Calculated properties

MoSi2(110) surface step SiI2OH(a) → SiIOH(a) + I(a) (tetragonal phase, Mo/Si-terminated) | harmonic transition-state theory on optB88-vdW//rev-vdW-DF2 (remark: the same calculation in rev-vdW-DF2 missed its lab check on barriers) | lg(k_fwd/s⁻¹) at 200 °C: 11.7 | lg(k_fwd/s⁻¹) at 300 °C: 11.8 | lg(k_fwd/s⁻¹) at 400 °C: 11.9 | log10(k_rev/s⁻¹) at 300 °C, per site at unit coverages: 12.6
4H-silicon carbide in #186, defect pair of the Si vacancy and Si-site Al, Si_h–Si_k site pair, M(q = -1) = 2 μ_B, M(q = -2) = 3 μ_B | DD-r²SCAN (remark: the same atoms are lower as another defect; the spin is unsure; may be a broken-symmetry spin state; the pair isn't bound at some charges; such values missed their lab check) | Franck–Condon shift d_FC in charge state -1, from the geometry of charge state -2: 0.24 eV | Huang-Rhys parameter for charge state -1, from the relaxed geometry of charge state -2: 3.5 | effective phonon energy at charge -1, -1/-2 configuration coordinate: 55 meV | Franck–Condon shift d_FC in charge state -2, from the geometry of charge state -1: 0.24 eV | Huang-Rhys parameter for charge state -2, from the relaxed geometry of charge state -1: 3.5 | effective phonon energy at charge -2, -1/-2 configuration coordinate: 55 meV